Calculated properties

At the r²SCAN+rVV10 level, KCrP2Se4S3 in C2 shows a d$_{NN}$(P–S) of 2.02 Å, a d$_{NN}$(P–Se) of 2.18 Å, a d$_{NN}$(Cr–S) of 2.40 Å and a d$_{NN}$(K–S) of 3.26 Å.

At the r²SCAN+rVV10 level, orthorhombic Rb$_{2}$LiSb in Cmcm, No. 63 shows a d$_{NN}$(Li–Sb) of 2.68 Å and a Rb–Rb nearest-neighbor distance of 3.67 Å.

According to DFT-r2SCAN, tetragonal YIr$_{4}$Zn$_{8}$ in I4/mmm, No. 139 has a d$_{NN}$(Ir–Zn) of 2.55 Å and a d$_{NN}$(Y–Zn) of 2.86 Å.

According to DFT-r2SCAN, hexagonal NaTaSeS in P6$_{3}$mc, No. 186 has a d$_{NN}$(Ta–S) of 2.51 Å, a d$_{NN}$(Ta–Se) of 2.61 Å and a d$_{NN}$(Na–S) of 2.79 Å.